Simulation summary

Formula, Symmetry, System, Functional, E_f [eV atom⁻¹]
CeRhAl₄Si₂, "P4/mmm, no. 123", -, r²SCAN, -0.67
AuScF₄, "Imma, no. 74", -, r²SCAN, -3.00
Na3MnThCl9, P321, -, r2SCAN+U+rVV10, -2.11
NaYZnF₆, "R3, no. 146", -, GGA-PBE, -3.17
Y4MnCr3O14, R-3m, -, r2SCAN+U, -2.94
V₂O₃(OH), "Pm, no. 6", -, r2SCAN+U, -2.19
Fe3Al2Cr3O12, R3, -, r²SCAN, -2.34
Al₃CrO₆, "P1̄, no. 2", -, r2SCAN+U, -3.13
Ba₂CuNbO₆, "I4/mmm, no. 139", non-spin-polarized, r²SCAN, -2.51
PaMn₂P₂, "I4/mmm, no. 139", -, r²SCAN, -0.84
Fe₃Co₃Si₂, "Pn3̄m, no. 224", -, r²SCAN, -0.38
NiNb₄S₈, "P6₃/mmc, no. 194", -, r²SCAN, -1.20
BiTeF, "P6₃mc, no. 186", -, r2SCAN+rVV10, -1.22
CoAsO₄, "P2₁/c, no. 14", non-spin-polarized, r2SCAN+U, -1.31
V4Al, Immm, -, r²SCAN, -0.21
cubic perovskite AgMgF3, Pm-3m, -, HSE06, -2.65
LaRhPd2, P4/mmm, -, GGA-PBE, -0.58
AgRuF₇, "C2/c, no. 15", -, r2SCAN+rVV10, -1.73
KBaMo2O6, F-43m, -, r2SCAN+U, -2.39
LaMn₃Ni₂, "P6/mmm, no. 191", -, r²SCAN, -0.16
SrAuGe3, I4mm, -, r²SCAN, -0.41
Li₅BO₄, "Aea2, no. 41", -, r2SCAN+rVV10, -2.21
NaAg(CN)₂, "P6₃/mmc, no. 194", -, r²SCAN, -0.01
Ba₂CaF₆, "I4/mmm, no. 139", -, r2SCAN0, -4.24